First-principles data

DD-RSH-CAM with spin-orbit coupling predicts that monoclinic InCl3 (C2/m) has a computed electronic band gap of 6.95 eV.
G0W0 with spin-orbit coupling gives monoclinic ordered Pb4Mg0.25Zn0.75TiNb2O12 (Cm) a computed electronic band gap of 3.47 eV.